Calculated properties

[DFT (LDA)] Mg3ZnSTe3 in R3m: hole effective mass (harmonic mean over directions) = 0.322 mₑ
[HSE06+D3] CS2 in Cmce, at 2 GPa (remark: doubtful: two programs disagree under rVV10): hole effective mass (harmonic mean over directions) = 0.955 mₑ